Calculated properties

DFT (r2SCAN) predicts that an O atom (bonded to 2 In and 2 Ga; to 1 In and 2 Ga without the defect; 3.51 Å from the defect) at an O vacancy holding two H (charge +2; as one H on metal and a hydroxyl; the missing O was bonded to 1 In and 2 Ga; nearest metals Ga at 1.8 Å, Ga at 1.9 Å, In at 2.4 Å, Ga at 3.4 Å and In at 3.8 Å) in a-InGaO (In:Ga = 1:1) (remark: such values missed their lab check; a learned potential made the glass) has an electric quadrupole coupling constant C_Q of the O-17 nucleus of -2.92 MHz and an asymmetry ηQ of the quadrupole coupling tensor of 0.88.
r2SCAN+rVV10 gives Al(iPr)3 adsorbed on bare Cu(111) (coverage 0.67 per nm², intact) (remark: this method missed its lab check) an adsorption energy, defined as E(adsorbate/surface) − E(surface) − E(free adsorbate) of -1.55 eV.
r2SCAN on r2SCAN+rVV10 geometries gives the adsorbed product of the step RuCp2 → Ru(C5H5)* + C5H5* on bare Mo(110) (coverage 0.89 per nm²) (remark: the product may have lower forms) a work function (WF) of the surface with the adsorbed species of 3.87 eV.
DD-r2SCAN + one-dimensional multiphonon theory with HSE06 coupling gives Ni on Si's site in diamond cubic Si (space group Fd-3m) (net spin 0 μB at charge 0 and 1 μB at charge -1) (remark: the spin is unsure; the carrier changes its orbital on the way; from an extrapolated curve; such values missed their lab check badly, and real capture can be far faster) a direct nonradiative multiphonon electron capture cross section at T = 300 K, initial charge state 0 of 2.3e-20 cm².
HSE06 on r2SCAN geometries predicts that an O atom (bonded to 2 In and 1 Ga; 3.89 Å from the defect) at an O vacancy (charge +2; the missing O was bonded to 1 Ga and 2 Zn; nearest metals Zn at 2.2 Å, Ga at 2.5 Å, Zn at 2.8 Å, Ga at 3.1 Å and Ga at 3.5 Å) in amorphous InGaZnO4 (remark: such values missed their lab check; a learned potential made the glass) has an electric quadrupole coupling constant C_Q of the O-17 nucleus of -4.93 MHz.
DD-RSH-CAM predicts that Mo_Ti in rutile (TiO₂) has a FWHM at 300 K of the luminescence from hole capture by a centre of charge +1 of 0.74 eV.
binary-encounter-Bethe (BEB) theory on Hartree-Fock orbitals with an ωB97M-V threshold gives gaseous AlCl3(py) (name: trichloro(pyridine)aluminium) (remark: not checked against measurements) an electron-impact TICS at 12 eV of 0.277 Å², an electron-impact TICS at 15 eV of 2.87 Å², an electron-impact TICS at 20 eV of 7.87 Å², an electron-impact TICS at 30 eV of 15.1 Å², an electron-impact TICS at 50 eV of 21.3 Å² and an electron-impact TICS at 70 eV of 22.6 Å².
hybrid DFT (HSE06) gives As-doped wurtzite AlN (4.17% anion substitution) (no external stress, supercell composition Al₄₈N₄₆As₂) a longitudinal acoustic velocity along c (open circuit) of 10.86 km/s.
transition-state theory on r2SCAN+rVV10 predicts that the reaction Si-O + H2 → Si-H + H-O of one molecule with one Si-O bond in fluorosilicate glass (SiOF) with 7% F (modelled as Si36F8O68) (at one 1.62 Å bond picked as typical, with the attacked Si bonded to 4 O, and the leaving O to 2 Si at an angle of 150° to the bond) (remark: not checked against measurements; the glass is a bond-switching model; no tunnelling or back reaction) has a log10 of the pre-exponential factor in s⁻¹ at 25 °C, including the zero-point contribution of 8.6, a log₁₀ k (k in s⁻¹, from the reactant complex, 400 °C) of -12.0, a log10 of the reaction rate per bond in s⁻¹ at 400 °C, in equilibrium with the gas at 1 bar of -13.8, a log10 of the pre-exponential factor in s⁻¹ at 400 °C, including the zero-point contribution of 8.7, a log₁₀ k (k in s⁻¹, from the reactant complex, 900 °C) of -3.3 and a log10 of the reaction rate per bond in s⁻¹ at 900 °C, in equilibrium with the gas at 1 bar of -5.2.
ωB97M-V//r2SCAN+rVV10 gives SiCl₄ on (2×1) Si₀.₅Ge₀.₅(100) with the dimer dangling bonds saturated by hydrogen, one H per dimer atom (adsorbed as the whole molecule, 0.82 per square nanometre) (remark: not checked against measurements; one random arrangement of the alloy) an adsorption energy, defined as E(adsorbate/surface) − E(surface) − E(free adsorbate) of -0.43 eV.
r2SCAN+rVV10//rev-vdW-DF2 gives the elementary step CH₃CCC(CH₃)O* → CH₃C(O)CCCH₂* + H* on the Ru/Si-terminated (110) surface of RuSi in the CsCl structure type (remark: not checked against measurements) a reaction energy for separately adsorbed reactants and products of 0.28 eV.
DFT-PBEsol gives the step along [1-10] on the (110) surface of RuAl (space group Pm-3m) (unreconstructed, one layer high, from the vicinal (5 5 -1) surface with terraces 14.9 Å wide, lowest-energy edge termination in PBEsol at midway chemical potentials, whose least coordinated atom is Al with 7 neighbours, with 0.5 more Al atoms per period than the crystal and its terraces would have) a reduction in step energy per period due to relaxation of 90 meV, a number of extra broken bonds per step period relative to the terraces (3.09 Å cutoff) of 4, a periodicity L along the step direction of 4.21 Å and a ledge height of 2.11 Å.
DFT (LDA) predicts that Ruddlesden-Popper Ca3Hf2O7 ((001) film at 0% biaxial strain, space group Cmc21, the ideal Ruddlesden-Popper cell's axes a ≤ b) (remark: the same calculation in r2SCAN+rVV10 missed its lab check; r2SCAN+rVV10 missed a lab check of how strain shifts anatase's soft mode) has a soft-mode frequency (E ∥ a) of 95 cm⁻¹, a frequency of the soft mode polarized along b of 95 cm⁻¹, a soft TO mode frequency for E ∥ c of 77 cm⁻¹, a soft-mode share of the a-axis lattice permittivity of 0.10, a relative weight of the soft mode in the phonon part of the permittivity (E ∥ b) of 0.10 and a Δε_soft/ε_ion along c of 0.14.
r2SCAN on r2SCAN+rVV10 geometries predicts that an N atom (in C8H25HfN4; bonded to H, 2 C and Hf; donating an H bond to O) of reacted Hf(NMe2)4 (turned into C8H25HfN4 (with H from the slab, on O)) on β-Si₃N₄(0001) slab terminated by 6.0 OH and 6.0 NH per square nanometer of surface (adsorbate coverage of 0.67 per nm²) (remark: the surface is metastable, as it has a lower form; other products may be lower) has a net Bader charge of the nitrogen atom in the ground state of -1.22 e, a Bader charge of N with the core hole (hole charge included) of -1.22 e and an extra electrons in the adsorbate's Bader volumes with the core hole relative to the ground state (overestimate of charge transfer) of 0.08.
transition-state theory on ωB97M-V//r2SCAN+rVV10 predicts that tetrakis(ethylmethylamido)hafnium adsorbed on a full inhibitor layer of butylphosphonic acid (bound by BuPO3H2 + OH* → PC4H10O3* + H2O; 3.4 per nm²), less one molecule per cell, on non-crystalline SiO₂ with 4.1 surface OH groups per square nanometer (A = 1.45 nm², P = 10 Pa) (remark: not checked against measurements; one patch of a glass that a learned potential made; the slab has a lower form; with estimated vibrations) has a log10(equilibrium coverage) of the molecularly adsorbed species at 250 °C, as a fraction of sites and with reactions neglected of -3.9.
PBE0-D3(BJ)/SMD//B3LYP-D4 with no outer waters and a literature proton hydration energy predicts that the ionization of C₆H₇O₇⁻ to its conjugate base C₆H₆O₇²⁻ and H⁺ in aqueous solution (ligand, in any protonation state: citrate) (remark: the same calculation in ωB97M-V/SMD missed its lab check; the method's mean absolute error on like measurements is 3.8 log units) has an acid dissociation exponent at 25 °C of 3.7.
r2SCAN + spin-orbit coupling + Boltzmann transport with a constant mean free path predicts that TlS (space group R-3m) (r2SCAN structure) (remark: the same calculation in r2SCAN missed its lab check; without dispersion, so weakly bound layers or chains may lie too far apart; its Fermi surface is small, so slight doping could change this greatly; it has a gap, or nearly one, in some functional, so may be no metal; so anisotropic that a polycrystal's value can lie far from the mean) has a normal Hall coefficient at 295 K (low field along a, negative for n-type conduction) of -94.4 ×10⁻¹⁰ m³/C, an ordinary weak-field Hall coefficient at 295 K with the field along the c axis (negative for electron-like carriers) of -338 ×10⁻¹⁰ m³/C and an ordinary Hall effect (OHE) coefficient averaged over orientations at 295 K (weak field, negative for electrons) of -175 ×10⁻¹⁰ m³/C.
DFT (r2SCAN) predicts that Cl substituting for Al at the coincidence interface of Al3Sc(111) with Ti(0001) (one solute atom per 0.87 nm², matched at 1:4 surface cells, rotated by 0°, Ti strained by -1.6% and -1.6%) (remark: not checked against measurements; an idealized interface, with no sites tried inside the Ti; the conductor would break within itself first) has a fracture-surface segregation energy of a substitutional solute relative to bulk Al₃Sc, solute on the Al₃Sc side (negative if bound) of -3.37 eV.
PBE0-D3(BJ)//ωB97X-D3(BJ) gives the gas-phase dissociative electron attachment e⁻ + Nb(O)Me3 → NbMe3⁻ + O (remark: not checked against measurements) a 0 K thermochemical threshold energy of 7.13 eV.
r2SCAN+rVV10 predicts that a top Hf atom (originally bonded to 5 O) carrying 4 HCOO (the surface has 4 H on its O atoms) on bare amorphous HfO2 (1.19 nm² cell) (remark: a state may be metastable; one patch of a glass that a learned potential made) has an atomic charge of Hf from Bader analysis of 2.77 e, a Q_Bader(ligands, total) of -2.99 e, an outward relaxation of the Hf atom of 2.09 Å, a shortest Hf-surface bond distance, d_min of 1.96 Å and a remaining back-bond count of the Hf atom to the surface of 2.
DFT (LDA) predicts that GeO₂ anatase (stress-free, space group I41/amd, the ideal anatase cell's axes a ≤ b, single domain at 0 K and fixed strain) (remark: the same calculation in r2SCAN+rVV10 missed its lab check) has a static κ along the a axis of 12.3, a static dielectric constant along b of 12.3 and a static k value in the c direction of 8.24.
B2GP-PLYP-D3(BJ)//ωB97X-D3(BJ) predicts that gaseous GeMe3(CH2Ph) (name: (benzyl)trimethylgermane) (remark: not checked against measurements) has an IP_vert of 8.28 eV and a first adiabatic ionization energy of 7.82 eV.
B2GP-PLYP-D3(BJ)//ωB97X-D3(BJ) gives gaseous RhI (name: rhodium monoiodide) (remark: the singlet is spin-contaminated, so the true gap is probably about twice this) a ΔE_elec(singlet − triplet) of 0.38 eV.
rev-vdW-DF2//r2SCAN+rVV10 gives the reaction Zr(NMe2)4 → C8H23N4Zr* + H* (by C-H scission; Zr(NMe2)4 = tetrakis(dimethylamido)zirconium) at a full inhibitor layer of butanethiol (bound by BuSH → C4H9* + S* + ½ H2; 2.7 per nm²) on bare W(110) surface (slab cell with a surface area of 1.48 nm²) (remark: not checked against measurements) an ETS − E(separated reactants) of 0.02 eV, a surface reaction barrier starting from the adsorbed state of 0.54 eV, a change in transition-state energy due to the inhibitor (inhibited − uninhibited, most favorable site on each) of 3.23 eV and an energy of the adsorbed products relative to the separated reactants of -0.38 eV.